DFT results

Task: estimate the LDA result for GeNb3C3Sn (P3m1) (remark: doubtful: it includes the strain energy of another functional's geometry).
Answer: E_f 0.27 eV/atom

Task: estimate the GGA-PBE result for orthorhombic ordered HfSi0.5Ge0.5 (Pmmm).
Answer: E_f -0.45 eV/atom